First-principles data

| compound | symmetry | functional | electron affinity of an isolated layer [eV] | layer thickness z$_{max}$ − z$_{min}$ from atomic coordinates [angstrom] | layer strain upon isolation from the bulk [%] | interlayer distance in the bulk crystal [angstrom] | shortest interlayer contact distance d$_{min}$ [angstrom] |
|---|---|---|---|---|---|---|---|
| Cd$_3$SnCl$_8$ | R-3m, No. 166 | r2SCAN+rVV10 | 3.63 | 2.95 | -0.5 | 5.79 | 3.59 |